First-principles data

Compound; Symmetry; Case; Theory; Remark; Surface energy [J/m2]
Mg6ZnIn2; P-62m; (10-10) surface, 21.0 Å film; mBEEF; doubtful: it includes the strain energy of another functional's geometry; 0.68
tetragonal Ba2Cd(110) surface; I4/mmm; 8.9 Å film; DFT (PBEsol); -; 0.42
tetragonal MgLaAgSi2(100) surface; I-4m2; 4.2 Å film; HSE06 hybrid DFT; doubtful: it includes the strain energy of another functional's geometry; 1.14
Mg7InSn2; I4/mmm; (100) surface, 7.2 Å film; r2SCAN meta-GGA; -; 0.65
rhombohedral CoPd3Ni3(11-20) surface; R3m; 3.9 Å film; EAM (force field); -; 1.87
rhombohedral CdIn4Sb4S(11-20) surface; R3m; 4.5 Å film; DFT-LDA; doubtful: it includes the strain energy of another functional's geometry; 0.40
tetragonal Fe3AlSi2(110) surface; P4/mmm; 3.9 Å film; MACE-MPA-0 (machine-learned potential); -; 1.81
L10 VPt(101) surface; -; 15.4 Å film; PET-OMAD-S (machine-learned potential); -; 2.33
SrPdAuSi2; I-4m2; (100) surface, 4.3 Å film; HISS; doubtful: it includes the strain energy of another functional's geometry; 0.93
tetragonal PtPd3(100) surface; I4/mmm; 5.8 Å film; DFT (PBEsol); -; 2.02
beta-Cr2N; P-31m; (10-10) surface, 4.1 Å film; HSE06 hybrid DFT; doubtful: it includes the strain energy of another functional's geometry; 2.62
β-lead dioxide(110) surface; -; 14.1 Å film; HSE06 hybrid DFT; doubtful: it includes the strain energy of another functional's geometry; 0.72
orthorhombic Mg2Cd3S3Se2(100) surface; Imm2; 6.2 Å film; r2SCAN meta-GGA; -; 0.53
TiVWMn; F-43m; (110) surface, 8.5 Å film; MACE-MPA-0 (machine-learned potential); -; 2.33
monoclinic Sr2ZnGeN(010) surface; P2_1/m; 7.5 Å film; r²SCAN+D3(BJ)-ATM; -; 1.11
tetragonal PtAg(110) surface; P4/nmm; 5.9 Å film; HSE06 hybrid DFT; doubtful: it includes the strain energy of another functional's geometry; 1.41